{"compound": "wurtzite GaN", "space_group": "P63mc", "system": "P on N's site next to interstitial H, charge 0, spin 1/2, about Cs symmetry, nucleus: Ga with 3 N at 1.93 to 1.94 Å and 1 P at 2.27 Å, 3.95 Å from the atom with the most spin", "method": "PBEsol on HSE06 geometries", "remark": "this charge is never the stable one", "e²qQ/h for ⁶⁹Ga [MHz]": 12.9, "N↑ − N↓ in the atom's Voronoi cell [electrons]": 0.122}
{"compound": "beta-Ga2O3", "space_group": "C2/m", "system": "Mg on the Ga site (MgGa), charge 0, spin 1/2, on the Ga site with 6 O at a mean 2.00 Å, about C1 symmetry, nucleus: Ga with 4 O at 1.81 to 1.92 Å, 1.92 Å from the atom with the most spin", "method": "DD-PBE0 on HSE06 geometries", "e²qQ/h for ⁶⁹Ga [MHz]": 34.5, "N↑ − N↓ in the atom's Voronoi cell [electrons]": -0.005}
{"compound": "ZnGaInO4", "space_group": "P2/m", "system": "F–F defect pair (F_i–F_O), Ga and Zn ordered in rows, charge +2, spin 1, on the O site with 2 Ga and 2 Zn at a mean 1.99 Å, about C1 symmetry, nucleus: Ga with 5 O at 1.87 to 2.07 Å, 1.94 Å from the atom with the most spin", "method": "DFT-HSE06", "remark": "the defect's images may have set the spin's place", "e²qQ/h for ⁶⁹Ga [MHz]": 19.7, "EFG asymmetry parameter η": 0.63, "N↑ − N↓ in the atom's Voronoi cell [electrons]": -0.009, "s-projected spin magnetization within the atom's PAW sphere [electrons]": -0.004, "l = 1 component of the spin population in the atom's PAW sphere [electrons]": -0.008}